Relaxed structures from a DFT study of Al on Zn's site at the threading screw (c-type) dislocation in ZnO (P63mc)

They can include metastable forms and reference structures, such as a clean host or a free molecule. Learned potentials proposed many of the starting structures, and made any amorphous part.

The defect in the dipole's cell (AlO336Zn335, charge -1), relaxed in r2SCAN:
672
Lattice="17.7143 -19.567 2.6031 20.9673 19.567 -2.603 0 0 10.4225" pbc="T T T"
O 27.65 12.124 -1.484
O 18.052 12.099 -1.397
O 16.463 14.863 -1.388
O 21.236 12.126 -1.264
O 24.449 12.129 -1.293
O 19.623 14.957 -1.159
Zn 14.753 10.235 -1.065
O 22.841 14.951 -1.1
Zn 16.393 7.476 -0.856
Zn 27.699 10.245 -0.905
Zn 16.381 12.976 -0.855
Zn 26.088 7.437 -0.765
Zn 18.004 10.231 -0.791
O 21.22 17.764 -0.836
Zn 19.61 7.435 -0.668
Zn 21.227 10.246 -0.675
Zn 24.466 10.247 -0.711
Zn 26.089 13.046 -0.7
Zn 17.991 4.649 -0.581
Zn 22.85 7.446 -0.638
Zn 22.846 13.046 -0.593
Zn 19.608 13.052 -0.647
Zn 24.488 4.646 -0.532
Zn 21.234 4.652 -0.478
Zn 17.97 15.841 -0.549
Zn 21.221 15.838 -0.403
Zn 19.631 1.876 -0.236
Zn 22.88 1.872 -0.226
O 5.115 4.652 -0.109
O 32.231 1.858 0.038
Zn 24.445 -0.886 0.131
Zn 1.856 0.904 0.095
Zn 5.102 0.894 0.096
Zn 37.274 0.896 0.136
O 8.295 4.774 0.088
Zn 14.601 -0.888 0.184
Zn 8.305 0.85 0.192
O 9.763 2.127 0.173
O 34.002 4.642 0.231
O 29.109 -2.116 0.282
Zn 27.651 -0.841 0.278
Zn 33.923 0.874 0.255
O 9.987 7.457 0.421
Zn 16.348 -3.663 0.519
Zn 6.718 3.667 0.502
O 11.456 -4.643 0.619
Zn 26.059 -3.663 0.565
O 11.643 4.644 0.605
O 11.594 10.259 0.569
O 30.976 -4.651 0.7
O 30.783 4.644 0.734
Zn 30.888 -1.545 0.847
Zn 11.535 1.54 0.753
O 13.211 7.463 0.787
Zn 13.132 -3.586 0.859
Zn 32.462 3.579 0.94
Zn 9.822 3.922 0.927
Zn 8.274 6.578 0.859
O 29.24 7.454 0.931
O 14.808 10.27 0.917
Zn 27.607 -6.571 0.951
Zn 29.162 -3.923 1.021
O 8.279 -4.612 1.092
O 13.444 1.991 1.08
O 14.833 4.693 1.137
O 16.424 7.465 1.123
O 27.631 10.247 1.074
O 16.403 13.098 1.119
Zn 11.567 -6.495 1.245
O 32.783 -2.008 1.162
O 9.956 -1.712 1.202
O 27.646 4.612 1.218
Zn 11.535 6.523 1.219
O 26.03 7.439 1.213
O 18.02 10.275 1.186
Zn 30.867 -6.528 1.328
O 29.325 1.74 1.308
O 19.611 7.436 1.311
O 22.822 7.446 1.342
O 21.219 10.269 1.304
O 24.429 10.271 1.268
O 19.617 13.1 1.332
O 26.037 13.092 1.281
Zn 9.952 -9.319 1.389
O 5.099 -4.614 1.406
O 17.993 4.607 1.399
Zn 30.914 6.5 1.36
Zn 13.136 9.335 1.386
O 22.825 13.087 1.385
O 17.997 15.918 1.429
Zn 9.973 -3.688 1.509
O 21.213 4.617 1.502
O 24.433 4.626 1.45
Zn 29.303 9.322 1.548
Zn 8.35 -6.508 1.618
O 6.708 -1.808 1.581
O 26.037 1.829 1.626
Zn 29.318 3.697 1.644
Zn 14.736 12.134 1.55
O 21.214 15.894 1.575
Zn 32.491 -3.843 1.738
O 3.491 -1.807 1.741
O 35.699 -1.772 1.716
O 16.357 1.766 1.661
O 19.595 1.803 1.746
Zn 13.145 3.824 1.655
Zn 27.694 6.523 1.722
Zn 14.751 6.583 1.655
Zn 16.365 9.345 1.704
O 22.834 1.81 1.758
Zn 26.062 9.314 1.811
Zn 17.975 12.136 1.835
Zn 27.665 12.087 1.755
Zn 16.323 14.949 1.807
Zn 17.971 6.515 1.903
Zn 19.595 9.32 1.892
Zn 22.831 9.327 1.931
Zn 24.45 12.124 1.938
Zn 6.757 -3.738 2.006
Zn 16.334 3.719 1.993
Zn 21.212 6.523 2.011
Zn 24.449 6.529 1.962
Zn 21.208 12.125 1.967
O 17.93 -0.996 2.083
O 21.205 -0.982 2.077
O 24.468 -0.98 2.12
O 1.858 0.985 2.079
O 5.124 0.987 2.084
O 37.264 0.996 2.12
Zn 26.076 3.753 2.072
Zn 19.572 14.927 2.076
Zn 22.827 14.912 2.13
Zn 3.503 -3.732 2.173
O 14.567 -1.052 2.218
O 8.35 1.016 2.193
Zn 19.583 3.73 2.177
Zn 22.832 3.735 2.194
O 27.698 -0.967 2.294
Zn 8.262 -0.923 2.275
Zn 11.065 -0.642 2.258
Zn 30.483 0.663 2.304
Zn 14.635 0.956 2.284
Zn 27.625 0.975 2.27
O 33.892 1.04 2.284
O 19.57 -14.917 2.438
O 19.58 -3.756 2.366
O 22.836 -3.751 2.391
Zn 5.119 -0.954 2.441
Zn 33.984 -0.976 2.356
Zn 21.189 17.693 2.387
O 16.296 -14.924 2.532
O 16.326 -3.757 2.498
Zn 1.878 -0.946 2.489
Zn 37.312 -0.945 2.492
Zn 17.964 0.944 2.453
Zn 21.211 0.949 2.487
Zn 24.453 0.96 2.47
O 6.744 3.759 2.493
O 17.95 -12.137 2.63
O 21.2 -12.121 2.601
O 19.582 -9.329 2.638
O 17.965 -6.533 2.609
O 21.205 -6.529 2.556
O 26.091 -3.739 2.558
O 24.418 -12.079 2.723
O 22.816 -9.306 2.674
O 24.457 -6.527 2.66
O 11.543 1.123 2.699
O 14.704 -12.124 2.819
O 16.346 -9.345 2.755
O 14.726 -6.576 2.815
O 13.082 -3.799 2.847
Zn 16.296 -1.809 2.85
Zn 19.57 -1.832 2.797
Zn 22.825 -1.827 2.821
O 30.92 -1.083 2.802
Zn 3.489 1.829 2.804
O 8.343 6.568 2.835
O 26.07 -9.33 2.865
O 27.681 -6.547 2.93
Zn 6.712 1.827 2.914
Zn 35.642 1.8 2.905
O 32.387 3.784 2.935
O 9.945 3.85 2.88
Zn 17.954 -15.884 3.011
Zn 21.195 -15.887 2.993
O 13.099 -9.323 3.02
O 29.292 -3.816 2.973
Zn 26.054 -1.809 2.955
O 9.986 9.319 3.021
O 11.462 -12.118 3.135
Zn 17.976 -4.626 3.119
Zn 21.202 -4.625 3.064
Zn 5.092 4.633 3.111
Zn 14.716 -15.909 3.182
Zn 19.586 -13.087 3.182
Zn 22.803 -13.084 3.231
Zn 19.595 -7.447 3.227
O 11.493 -6.507 3.226
Zn 24.432 -4.621 3.154
Zn 9.816 1.919 3.22
O 11.597 6.494 3.202
Zn 16.357 -13.095 3.287
Zn 17.988 -10.281 3.3
Zn 21.2 -10.263 3.265
Zn 16.392 -7.466 3.349
Zn 22.809 -7.426 3.259
O 30.926 -6.494 3.311
Zn 14.778 -4.676 3.316
Zn 29.18 -1.883 3.299
O 30.819 6.48 3.346
Zn 24.398 -10.231 3.388
O 9.883 -9.309 3.367
Zn 26.013 -7.453 3.449
Zn 13.197 -1.936 3.408
Zn 8.248 4.682 3.393
Zn 34.108 4.658 3.395
O 13.203 9.291 3.366
Zn 13.136 -13.083 3.538
Zn 14.765 -10.267 3.487
Zn 27.593 -4.659 3.472
O 9.768 -3.836 3.48
Zn 32.566 1.931 3.472
O 29.244 9.312 3.529
O 14.818 12.105 3.527
Zn 27.639 -10.241 3.645
Zn 13.167 -7.453 3.647
O 8.251 -6.545 3.598
O 13.141 3.585 3.624
O 14.787 6.456 3.629
Zn 9.921 7.448 3.639
O 32.485 -3.596 3.706
O 29.068 3.67 3.696
O 27.615 6.533 3.707
O 16.41 9.282 3.681
O 27.631 12.111 3.733
Zn 11.552 -10.264 3.8
Zn 29.247 -7.432 3.757
Zn 11.546 -4.62 3.817
O 26.026 9.321 3.79
Zn 11.537 10.259 3.802
O 18.027 12.11 3.81
O 16.443 14.937 3.779
Zn 30.813 -4.635 3.948
Zn 11.473 4.638 3.858
Zn 30.876 4.611 3.931
O 18.002 6.46 3.881
O 24.422 6.49 3.943
O 19.622 9.288 3.869
O 22.828 9.309 3.911
O 21.229 12.126 3.947
O 24.441 12.143 3.917
Zn 9.951 -7.451 4.015
O 6.677 -3.646 3.996
O 11.349 -1.378 3.97
O 16.373 3.642 3.971
O 21.217 6.479 3.989
Zn 13.12 7.438 4.035
O 30.58 1.408 4.084
O 26.001 3.674 4.059
Zn 14.749 10.239 4.148
O 19.619 14.947 4.059
O 22.842 14.955 4.111
O 3.463 -3.672 4.153
O 19.593 3.671 4.155
O 22.808 3.672 4.174
Zn 29.3 7.456 4.155
Zn 9.557 -2.139 4.349
O 8.177 -0.791 4.256
O 14.621 0.838 4.284
O 27.666 1.005 4.252
Zn 12.78 1.725 4.341
Zn 14.689 4.607 4.329
Zn 27.685 10.236 4.316
Zn 16.365 13.044 4.32
Zn 8.273 -4.759 4.374
Zn 32.152 -1.747 4.432
O 5.055 -0.875 4.421
O 33.97 -0.841 4.353
O 17.947 0.887 4.43
Zn 16.349 7.429 4.351
Zn 17.978 10.235 4.409
O 21.224 17.76 4.369
O 1.844 -0.888 4.468
O 37.282 -0.885 4.469
O 21.204 0.891 4.467
O 24.44 0.883 4.454
Al 29.014 2.09 4.512
Zn 27.582 4.763 4.482
Zn 19.582 7.436 4.539
Zn 26.045 7.479 4.451
Zn 21.21 10.246 4.536
Zn 24.446 10.265 4.501
Zn 26.082 13.059 4.512
Zn 5.1 -4.651 4.632
Zn 17.939 4.635 4.633
Zn 22.821 7.457 4.576
Zn 19.595 13.041 4.563
Zn 22.836 13.051 4.619
Zn 21.193 4.655 4.732
Zn 24.417 4.67 4.687
Zn 17.967 15.823 4.674
O 16.358 -1.878 4.838
O 19.606 -1.876 4.779
O 22.874 -1.872 4.804
O 3.517 1.877 4.786
Zn 16.249 1.852 4.793
Zn 21.22 15.835 4.804
Zn 6.673 -1.869 4.902
Zn 35.602 -1.861 4.854
O 6.812 1.865 4.898
Zn 26.027 1.896 4.937
O 35.694 1.879 4.893
O 17.946 -15.808 4.992
O 21.205 -15.813 4.974
O 21.23 -4.647 5.044
Zn 3.464 -1.878 4.978
O 26.179 -1.83 4.95
Zn 19.564 1.871 4.967
Zn 22.819 1.877 4.991
O 17.972 -4.65 5.099
O 24.503 -4.634 5.139
O 5.147 4.645 5.095
O 14.682 -15.818 5.162
O 19.59 -13.035 5.161
O 22.83 -13.027 5.212
O 21.217 -10.234 5.245
O 19.6 -7.443 5.207
O 22.851 -7.425 5.239
O 29.513 -1.867 5.243
O 10.141 1.883 5.152
O 16.335 -13.04 5.266
O 17.982 -10.26 5.279
O 16.382 -7.488 5.327
O 14.793 -4.773 5.297
Zn 17.986 -0.891 5.305
Zn 21.23 -0.901 5.305
Zn 1.887 0.902 5.308
Zn 5.145 0.895 5.313
Zn 37.332 0.891 5.345
Zn 17.948 -17.734 5.421
O 24.451 -10.22 5.365
O 26.093 -7.443 5.426
O 27.753 -4.639 5.445
O 13.329 -2.124 5.382
Zn 24.484 -0.888 5.354
Zn 14.786 -0.846 5.4
Zn 8.488 0.888 5.397
O 32.683 2.117 5.414
O 8.404 4.652 5.363
O 34.128 4.769 5.375
O 13.092 -13.01 5.514
O 14.726 -10.238 5.466
Zn 27.839 -0.964 5.515
Zn 34.151 0.827 5.475
O 13.099 -7.459 5.631
Zn 19.605 -3.678 5.599
Zn 22.843 -3.679 5.62
O 10.001 7.445 5.619
Zn 19.582 -14.941 5.668
O 29.335 -7.456 5.738
Zn 16.369 -3.664 5.71
Zn 6.739 3.663 5.732
Zn 16.347 -14.95 5.766
Zn 21.198 -12.117 5.833
O 11.486 -10.265 5.782
Zn 17.996 -6.482 5.835
Zn 21.213 -6.477 5.79
O 11.447 -4.641 5.815
Zn 26.08 -3.655 5.793
O 11.632 4.641 5.831
O 11.595 10.246 5.782
Zn 17.983 -12.141 5.863
Zn 19.598 -9.302 5.87
Zn 22.809 -9.281 5.91
Zn 24.445 -6.467 5.895
O 30.975 -4.654 5.923
O 30.807 4.656 5.913
Zn 14.769 -12.121 6.038
Zn 24.394 -12.093 5.969
Zn 16.397 -9.337 5.989
O 9.878 -7.458 5.998
Zn 11.556 -1.535 5.963
O 13.199 7.438 6.011
Zn 26.037 -9.3 6.095
Zn 14.812 -6.578 6.066
Zn 27.666 -6.484 6.145
Zn 13.268 -3.918 6.136
Zn 30.993 1.526 6.106
Zn 9.955 3.586 6.071
Zn 8.329 6.494 6.053
O 29.232 7.475 6.136
O 14.808 10.243 6.126
Zn 13.159 -9.33 6.248
Zn 29.313 -3.593 6.158
Zn 32.625 3.911 6.229
O 8.258 -4.688 6.35
O 9.648 -1.987 6.292
O 29.039 2.069 6.275
O 14.811 4.609 6.302
O 16.409 7.431 6.328
O 27.646 10.289 6.295
O 16.453 13.004 6.3
Zn 11.542 -12.14 6.372
Zn 11.555 -6.519 6.429
O 13.138 1.713 6.412
O 26.02 7.476 6.429
O 18.03 10.229 6.387
O 32.487 -1.733 6.49
O 27.607 4.706 6.451
Zn 11.52 6.494 6.456
O 19.619 7.422 6.518
O 21.228 10.262 6.516
O 24.432 10.285 6.48
O 19.633 13.084 6.544
O 26.055 13.109 6.492
Zn 9.953 -9.326 6.597
Zn 30.857 -6.504 6.567
O 5.096 -4.601 6.613
O 17.995 4.609 6.616
Zn 30.911 6.537 6.555
O 22.829 7.442 6.555
Zn 13.136 9.314 6.595
O 22.839 13.091 6.597
Zn 13.116 3.689 6.72
O 21.224 4.611 6.713
O 24.443 4.614 6.666
Zn 14.753 12.11 6.742
O 18.032 15.914 6.663
Zn 32.467 -3.712 6.807
O 16.388 1.807 6.79
Zn 14.739 6.506 6.827
Zn 29.31 9.344 6.763
O 21.245 15.895 6.783
Zn 8.338 -6.577 6.867
Zn 9.946 -3.819 6.867
O 6.735 -1.762 6.875
O 35.722 -1.812 6.85
O 26.127 1.775 6.912
Zn 16.364 9.313 6.904
O 3.496 -1.799 6.96
O 19.611 1.805 6.95
O 22.864 1.802 6.973
Zn 29.306 3.886 6.981
Zn 27.681 6.597 6.986
Zn 26.072 9.353 7.03
Zn 18.016 12.075 7.047
Zn 17.971 6.517 7.112
Zn 19.611 9.301 7.103
Zn 22.843 9.325 7.144
Zn 16.447 14.796 7.059
Zn 6.756 -3.715 7.207
Zn 16.334 3.738 7.215
Zn 21.22 6.516 7.223
Zn 24.458 6.525 7.175
Zn 21.23 12.118 7.18
Zn 24.471 12.139 7.15
O 17.97 -0.985 7.293
O 21.237 -0.981 7.288
O 24.514 -0.99 7.334
O 1.879 0.985 7.291
O 5.156 1 7.297
O 37.293 0.987 7.334
Zn 26.092 3.733 7.282
Zn 19.619 14.91 7.284
Zn 22.859 14.916 7.341
O 17.969 -17.686 7.403
Zn 3.504 -3.727 7.391
O 14.743 -1.014 7.401
O 8.521 1.054 7.432
Zn 19.59 3.731 7.383
Zn 22.841 3.729 7.413
Zn 8.457 -0.954 7.498
O 27.876 -1.017 7.52
Zn 31.336 -0.696 7.538
Zn 12.026 0.645 7.468
Zn 14.831 0.925 7.485
O 34.056 1.008 7.47
O 19.596 -14.916 7.649
O 19.601 -3.75 7.58
O 22.855 -3.753 7.6
Zn 34.164 -0.938 7.557
Zn 17.979 0.956 7.649
Zn 27.823 0.984 7.584
Zn 21.254 17.691 7.605
O 16.337 -14.913 7.747
O 16.346 -3.755 7.701
Zn 37.318 -0.956 7.69
Zn 1.878 -0.946 7.702
Zn 5.127 -0.941 7.667
Zn 21.229 0.95 7.696
Zn 24.491 0.952 7.693
O 6.759 3.757 7.712
O 17.972 -12.13 7.842
O 21.221 -12.126 7.813
O 19.595 -9.329 7.85
O 17.979 -6.533 7.816
O 21.218 -6.532 7.768
O 26.109 -3.737 7.772
O 24.461 -12.124 7.945
O 22.835 -9.32 7.888
O 24.465 -6.525 7.874
O 11.55 -1.12 7.908
O 14.749 -12.076 8.017
O 16.366 -9.328 7.966
O 14.747 -6.563 8.043
Zn 19.605 -1.826 8.013
Zn 22.86 -1.829 8.029
O 30.863 1.089 7.986
Zn 3.514 1.834 8.012
O 8.357 6.571 8.029
O 26.076 -9.339 8.072
O 27.696 -6.565 8.121
O 13.145 -3.847 8.088
O 29.345 -3.789 8.148
Zn 16.38 -1.823 8.122
Zn 26.133 -1.796 8.135
Zn 6.791 1.81 8.064
O 10.006 3.799 8.06
Zn 17.981 -15.885 8.225
Zn 21.218 -15.887 8.202
O 13.106 -9.309 8.228
Zn 35.709 1.817 8.178
O 32.476 3.814 8.178
O 9.979 9.313 8.232
Zn 17.999 -4.627 8.32
Zn 21.222 -4.627 8.275
Zn 5.108 4.622 8.333
Zn 14.751 -15.904 8.374
Zn 19.602 -13.087 8.395
Zn 22.821 -13.093 8.446
O 11.48 -12.1 8.354
Zn 19.607 -7.447 8.438
O 11.492 -6.489 8.412
Zn 24.452 -4.617 8.376
Zn 13.277 -1.916 8.429
O 11.595 6.504 8.438
Zn 16.375 -13.084 8.493
Zn 18.001 -10.278 8.515
Zn 21.212 -10.267 8.477
Zn 22.823 -7.436 8.469
O 30.925 -6.514 8.547
Zn 32.605 1.884 8.534
Zn 8.309 4.672 8.53
O 30.844 6.485 8.536
Zn 24.419 -10.263 8.593
O 9.886 -9.283 8.578
Zn 16.415 -7.46 8.576
Zn 26.026 -7.457 8.646
Zn 14.842 -4.677 8.602
Zn 27.646 -4.667 8.611
Zn 9.892 1.935 8.62
O 13.204 9.303 8.575
Zn 14.783 -10.232 8.703
Zn 29.235 -1.938 8.728
O 13.321 3.835 8.691
Zn 34.179 4.662 8.682
O 29.251 9.298 8.741
O 14.828 12.097 8.725
Zn 13.194 -12.995 8.767
Zn 13.169 -7.438 8.848
O 8.303 -6.451 8.842
O 32.656 -3.852 8.776
O 9.95 -3.58 8.836
O 14.839 6.543 8.808
Zn 27.64 -10.259 8.853
O 29.298 3.576 8.921
Zn 9.918 7.444 8.86
O 16.43 9.314 8.885
Zn 11.555 -10.239 9.013
Zn 29.245 -7.445 8.977
Zn 11.542 4.618 9.03
O 27.662 6.457 8.959
O 26.047 9.295 9.007
Zn 11.532 10.246 9.011
Zn 11.617 -4.633 9.069
Zn 30.877 -4.628 9.124
O 18.023 6.472 9.094
O 19.64 9.285 9.082
O 22.842 9.3 9.122
Zn 9.97 -7.429 9.248
O 6.718 -3.639 9.185
O 11.741 1.379 9.181
O 16.413 3.646 9.205
Zn 30.967 4.631 9.179
O 21.238 6.476 9.201
O 24.447 6.473 9.152
Zn 13.137 7.447 9.227
O 31.085 -1.38 9.272
O 26.075 3.657 9.257
O 3.497 -3.67 9.369
O 19.631 3.672 9.363
O 22.851 3.673 9.39
Zn 29.324 7.44 9.377
Zn 8.402 -4.601 9.542
O 8.474 -0.834 9.498
O 34.242 -0.796 9.538
O 14.914 0.791 9.467
Zn 6.741 -7.42 9.565
Zn 32.875 -2.155 9.639
Zn 10.315 -1.72 9.555
O 5.15 -0.884 9.644
O 18.039 0.877 9.629
O 27.842 0.86 9.582
Zn 13.533 2.139 9.559
Zn 14.817 4.758 9.585
O 1.9 -0.888 9.68
O 37.368 -0.875 9.669
O 21.255 0.891 9.675
O 24.506 0.889 9.669
Zn 29.689 1.73 9.673
Zn 27.756 4.607 9.654
Zn 5.151 -4.631 9.846
O 19.574 -1.874 9.995
O 22.84 -1.875 10.011
Zn 6.845 -1.848 10.006
O 3.483 1.879 9.994
O 16.277 -1.864 10.107
O 26.091 -1.868 10.12
O 6.733 1.88 10.053
Zn 16.419 1.869 10.111
Zn 26.186 1.859 10.058
O 17.962 -15.812 10.206
O 21.216 -15.809 10.182
Zn 3.534 -1.87 10.181
Zn 35.76 -1.874 10.165
O 35.588 1.86 10.165
O 17.94 -4.644 10.304
O 21.208 -4.647 10.256
O 14.709 -15.817 10.365
O 19.588 -13.031 10.374
O 22.827 -13.038 10.425
O 19.58 -7.438 10.418
O 22.829 -7.433 10.447
O 24.468 -4.648 10.357
O 12.948 -1.883 10.36
O 16.34 -13.032 10.475
O 17.966 -10.242 10.493
O 21.206 -10.236 10.455
Zn 17.944 -0.893 10.522
Zn 21.204 -0.9 10.516
Zn 17.971 -17.737 10.638
O 24.434 -10.239 10.569
O 26.048 -7.489 10.625
O 16.34 -7.443 10.552
O 27.641 -4.769 10.592
O 14.683 -4.653 10.572
O 13.116 -13.016 10.744
O 14.723 -10.229 10.682
O 13.084 -7.448 10.828
Zn 19.583 -3.679 10.808
Zn 22.822 -3.679 10.832
Zn 19.595 -14.937 10.88
Zn 16.368 -14.94 10.969
Zn 21.201 -12.119 11.044
O 11.49 -10.255 10.991
O 29.318 -7.462 10.961
Zn 21.199 -6.478 11
Zn 17.985 -12.127 11.073
Zn 19.592 -9.298 11.082
Zn 22.803 -9.288 11.117
Zn 17.98 -6.473 11.053
Zn 24.426 -6.48 11.1
Zn 24.401 -12.114 11.168
Zn 16.383 -9.303 11.202
O 9.888 -7.446 11.224
Zn 14.786 -12.106 11.264
Zn 26.016 -9.335 11.307
Zn 14.757 -6.494 11.263
Zn 13.158 -9.309 11.462
Zn 11.556 -12.129 11.577
O 17.929 -17.689 12.62
